Simulation summary

Task: estimate the scalar-relativistic r²SCAN result for an isolated pair of neutral Fe and Mo atoms (lowest electronic state found, the interaction energy over the bare nuclei's repulsion) (remark: not checked against measurements).
Answer: screening function (2 Å apart) -0.000116

Task: estimate the DFT-HSE06 result for a vacancy on the Ga sublattice in monoclinic Ga2O3 (Ga site, CN = 4 (O), d_avg = 1.84 Å, M = 2 μB (q = -1), 1 μB (q = -2), metastable at q = -1) (remark: one charge is never the lowest (negative U); the carrier changes its orbital on the way; from an extrapolated curve; such barriers missed their lab check, and real ones can be far lower).
Answer: classical capture barrier from the configuration-coordinate curves (electron capture at charge -1) 0.30 eV

Q: What does DFT (LDA) give for a bilayer of MoSSe (S-Mo-Se from the bottom) on MoSe2 in AbA AbA stacking (site order bottom to top, uppercase = anion, coherently strained layers) (remark: not checked against measurements)?
A: The energy relative to AbA BcB stacking is 81.63 meV per unit cell, the interlayer spacing between the facing atomic planes is 3.709 Å and the electrostatic potential step (vacuum above minus below) is 639.9 mV.

Q: What does r²SCAN+rVV10//rev-vdW-DF2 give for the reaction Sc(Me-amd)2* + H* → Sc(Me-amd)* + HMe-amd* on Al/Sc-terminated Al3Sc(111) (HMe-amd: N,N'-dimethylacetamidine, Me-amd: N,N'-dimethylacetamidinate) (remark: this method puts whole depositions too far uphill)?
A: The reaction energy (each species adsorbed separately) is 1.10 eV.

Q: What does PBEsol on HSE06 geometries give for Mg on Hf's site in HfZrO4 (Pc) (polar orthorhombic phase, Hf and Zr in alternate (001) planes, charge -1, spin 1/2, about C1 symmetry, nucleus: O with 2 Hf at 2.03 to 2.21 Å and 1 Zr at 2.17 Å, 2.6 Å from the atom with the most spin)?
A: The isotropic ¹⁷O hyperfine coupling a is -9.56 MHz, the axial ¹⁷O hyperfine coupling b (A∥ = a + 2b) is -18.1 MHz, the quadrupole coupling eQVzz/h of ¹⁷O is 1.75 MHz and the net spin on the atom (in its Voronoi cell) is 0.115 electrons.

Task: estimate the DFT-PBEsol result for wurtzite ZnO with Li on 16.7% of the cation sites and In on 16.7% of the cation sites (stress-free, one quasi-random Zn32Li8In8O48 cell) (remark: the same calculation in r2SCAN+rVV10 missed its lab check; the gap is narrow, which makes responses unsure).
Answer: optical permittivity perpendicular to c 5.57 and optical permittivity along c 5.78

Task: estimate the HISS result for interstitial H near the interface of SiO2 on 4H-SiC(1-100) (0.1 Å into the 4H-SiC from interface 1, bonded to 1 O at charge +1, bonded to 1 O at charge -1, Fermi level at the VBM of 4H-SiC, against H2 molecules) (remark: one site in one model; the H stays a proton, with its electrons on the stack's own atoms; its depth differs with its charge; not checked against measurements).
Answer: formation energy (charge -1) 3.90 eV

Task: estimate the r²SCAN+rVV10 result for the reaction Si-H + H2O → Si-OH + H2 of one molecule with one Si-H bond in hydrogenated amorphous silicon carbide (SiC:H) with 42% H (modelled as Si40C44H60) (at one 1.49 Å bond picked for a low product, with the attacked Si bonded to 1 H and 3 C, and the leaving H to 1 Si) (remark: barely checked against measurements; the glass is a bond-switching model; probably about 0.2 eV too low, to judge by coupled cluster on molecules).
Answer: transition-state energy (relative to the free gas and the empty glass) 1.50 eV and activation barrier (from the molecule's lowest state beside the bond) 1.92 eV

Q: What does PBE0-D3(BJ)//ωB97X-D3(BJ) give for the gas-phase dissociative ionization e⁻ + InMe2(OtBu) → InMe2⁺ + OtBu + 2 e⁻ (remark: not checked against measurements)?
A: The thermochemical threshold energy at 0 K is 9.09 eV.

Q: What does r²SCAN on HSE06 geometries give for a Ti dopant on a Hf site neighboring an interstitial H atom in baddeleyite-type HfO2 (charge 0, spin 1/2, about C1 symmetry, nucleus: O with 1 Ti at 2.09 Å and 3 Hf at 2.12 to 2.22 Å, 2.09 Å from the atom with the most spin) (remark: in a test radical the isotropic part was over 25% off the all-electron value)?
A: The isotropic ¹⁷O hyperfine coupling a is -1.07 MHz and the axial ¹⁷O hyperfine coupling b (A∥ = a + 2b) is -3.78 MHz.

Task: estimate the r²SCAN ΔSCF result for an O atom (neighbours In at 2.08 Å (which has 5 O), In at 2.12 Å (4 O), In at 2.38 Å (4 O); H at 2.25 Å; 2.16 Å from the defect) at an O vacancy holding one H (charge -1; as H on metal; the missing O was bonded to 3 In and 1 Ga; nearest metals In at 1.6 Å, In at 1.8 Å, In at 2.2 Å, Zn at 3.5 Å and Ga at 3.6 Å) in amorphous InGaZnO4 (remark: not checked against measurements; a learned potential made the glass; metals trap two of the electrons, and in HSE06 such forms are almost never as stable as charge +1; without the cell's charged background, about 0.2 eV higher per unit of positive charge).
Answer: core-level O 1s binding-energy shift (relative to its element's mean in the defect-free film) -1.23 eV

Q: What does r²SCAN+rVV10//rev-vdW-DF2 give for the reaction Rh(acac)3(g) + 57/4 O2(g) → Rh(s) + 9 CO2(g) + 6 CO(g) + 21/2 H2O(g) (acac: acetylacetonate) (remark: this method missed its lab check, putting depositions too far uphill)?
A: The electronic reaction energy is -50.09 eV, the reaction free energy with each gas at 1 bar (200 °C) is -57.62 eV, the reaction free energy with each gas at 1 bar (300 °C) is -59.13 eV and the reaction free energy with each gas at 1 bar (400 °C) is -60.64 eV.

Q: What does r²SCAN ΔSCF on r²SCAN+rVV10 geometries give for a Cl atom (bonded to Zr of the surface) of reacted Si2Cl6 (split into Cl4Si2 (on O and Zr) and 2 × Cl (on Zr)) on clean (-111)-oriented monoclinic ZrO2 surface (surface coverage 0.75 nm⁻²) (remark: not checked against measurements; other products may be lower)?
A: The core-level Cl 2p3/2 binding-energy shift (relative to Cl bonded to Si in gaseous Si2Cl6) is -3.45 eV, the initial-state part of the Cl 2p3/2 shift (relative to Cl bonded to Si in gaseous Si2Cl6) is -1.95 eV and the final-state (screening) part of the Cl 2p3/2 shift (relative to Cl bonded to Si in gaseous Si2Cl6) is -1.50 eV.

Q: What does HSE06 ΔSCF on r²SCAN geometries give for a native O interstitial neighboring a native O interstitial in sapphire (Al2O3) (charge -2, atom: O with 1 O at 1.42 Å and 2 Al at 1.81 Å, part of the defect) (remark: such values missed their lab check)?
A: The core-level O 1s binding-energy shift (relative to the perfect crystal) is 1.40 eV.

Task: estimate the transition-state theory on ωB97M-V//r²SCAN+rVV10 result for the reaction Ru(chd)(CO)3 → Ru(chd)(CO)2* + CO (Ru(chd)(CO)3 = tricarbonyl(1,3-cyclohexadiene)ruthenium) on OH-terminated amorphous SiO2 (4.1 OH nm⁻²) (1.45 nm² supercell, gas pressure 10 Pa) (remark: not checked against measurements; one patch of a glass that a learned potential made; the slab has a lower form; with estimated vibrations).
Answer: Arrhenius activation energy of desorption of the gaseous product (250 °C) 0.09 eV and log10 of the rate constant of desorption of the gaseous product in s⁻¹ (250 °C) 12.6

Task: estimate the HSE06 + Boltzmann transport with a constant mean free path result for monoclinic Ni4B3 (crystal structure from r2SCAN, cell edges b, a, c in order of increasing length) (remark: not checked against measurements).
Answer: transverse orbital magnetoresistance Δρ/ρ (averaged over three axes, with field times mean free path at 100 T nm) 2.0 %, transverse orbital magnetoresistance Δρ/ρ (averaged over three axes, with field times mean free path at 1000 T nm) 48 %, longitudinal orbital magnetoresistance Δρ/ρ (averaged over three axes, with field times mean free path at 100 T nm) 1.2 % and longitudinal orbital magnetoresistance Δρ/ρ (averaged over three axes, with field times mean free path at 1000 T nm) 24 %

Q: What does DFT-r2SCAN give for Ga dopant on the Si lattice site at the Shockley partial with 90° between its line and Burgers vector in Si (Fd-3m, no. 227) (Burgers vector 1/6⟨112⟩, line along ⟨110⟩, glide plane (111), core structure: glide set, with the single-period reconstruction, one defect per 15.4 Å of line) (remark: this method missed its lab check)?
A: The binding energy to the dislocation (positive if they attract, Fermi level 0.08 eV above the valence band) is 0.35 eV and the binding energy to the dislocation (positive if they attract, Fermi level 0.59 eV above the valence band) is 0.35 eV.

Q: What does r²SCAN + T-matrix and Boltzmann transport give for interstitial H in diamond-cubic Ge (Fd-3m) (charge +1, no free-carrier scattering) (remark: this method missed its lab check on dopants that give free carriers; rough, as an atom is too loosely held to be harmonic)?
A: The lattice thermal conductivity at 300 K (1e17 defects/cm³) is 60.4 W/(m K), the lattice thermal conductivity at 300 K (1e18 defects/cm³) is 60.2 W/(m K), the lattice thermal conductivity at 300 K (1e19 defects/cm³) is 59.1 W/(m K), the lattice thermal conductivity at 300 K (1e20 defects/cm³) is 52.3 W/(m K) and the lattice thermal conductivity at 300 K (1e21 defects/cm³) is 35.3 W/(m K).

Q: What does HSE06 on r²SCAN+rVV10 geometries give for polar orthorhombic (Pca21) HfO2 with Zr on 75% of the cation sites, with the dopants filling adjacent cation planes in turn, normal to the polar phase's c axis (stress-free, Zr24Hf8O64 cell)?
A: The theoretical band gap (counting any defect levels) is 5.58 eV.

Task: estimate the r²SCAN on HSE06 geometries result for a Mg dopant on a Si site in 4H-SiC (P6_3mc, no. 186) (4H polytype, charge 0, spin 1, on the quasi-cubic site of Si, about Cs symmetry, nucleus: C with 3 Si at 1.84 to 1.85 Å and 1 Mg at 2.11 Å, 3.47 Å from the atom with the most spin, mean of 2 alike).
Answer: net spin on the atom (in its Voronoi cell) 0.347 electrons

Task: estimate the DFT-HSE06 result for Al on La's site in hexagonal La2O3 (P-3m1) (charge +1, spin 1/2, about Cs symmetry, nucleus: O with 5 La at 2.67 to 2.80 Å and 4 O at 2.96 to 3.01 Å, with the most spin).
Answer: net p spin on the atom (in its PAW sphere) 0.692 electrons

Q: What does CCSD(T)//PBE0-D3(BJ) give for the gas-phase reaction TaCl4(NEt2) → TaHCl4 + EtN=CHMe (remark: not checked against measurements)?
A: The reaction enthalpy at 298 K is 201.0 kJ/mol.

Task: estimate the LAK on r²SCAN geometries result for a Zn atom (bonded to 4 O at 1.91 to 2.00 Å) in amorphous phase of In-Ga-Zn-O with 1:1:4 cation stoichiometry (sample 2, generated by quenching, no defect introduced) (remark: such values missed their lab check; a learned potential made the glass).
Answer: quadrupole coupling C_Q of ⁶⁷Zn -19.6 MHz

Task: estimate the LAK on r²SCAN geometries result for a Zn atom (neighbours O at 1.92, 1.96 and 1.98 Å; H at 1.76 Å; nearest metal Ga at 2.96 Å; 1.76 Å from the defect) at interstitial H (charge -1; as H on metal; nearest metals Zn at 1.8 Å, In at 1.8 Å, Ga at 2.6 Å, Zn at 2.9 Å and Zn at 3.0 Å) in amorphous phase of In-Ga-Zn-O with 1:3:2 cation stoichiometry (remark: such values missed their lab check; a learned potential made the glass; usually not the lowest form at this charge).
Answer: quadrupole coupling C_Q of ⁶⁷Zn 29.4 MHz and field-gradient asymmetry η 0.57